nitrided SiO2/Si(001), Si atom (bonded to 1 H at 1.51 Å, 1 O at 1.64 Å and 2 Si at 2.34 Å; bonded to the added H; 1.3 Å into the Si from the interface) at a regular Si-Si bond with added 2 H (charge 0; 1.3 Å into the Si from the interface) in a stack by PBEsol ΔSCF on HSE06 geometries (remark: atoms' shifts narrowly missed their lab check; one small model of the interface; the frozen core made Si's shifts 12% too large in test molecules) → Si 2p binding energy shift with respect to the average in the interior of defect-free silicon 1.07 eV, Si 2p ΔBE (initial-state part, ref. mean BE inside the Si without the defect) 0.63 eV, Si 2p final-state shift, referenced to the mean peak position in the interior of the pristine Si 0.44 eV
quartz (silicon(IV) oxide) (P3221, No. 154), substitutional Se impurity at the O site, charge 0, atom: Si with 3 O at 1.61 to 1.62 Å and 1 Se at 2.21 Å, 2.2 Å from the defect by PBEsol ΔSCF on r²SCAN geometries (remark: such values missed their lab check; the frozen core may make Si's shifts 10 to 20% too large) → Si 2p core-level shift relative to the perfect crystal -0.47 eV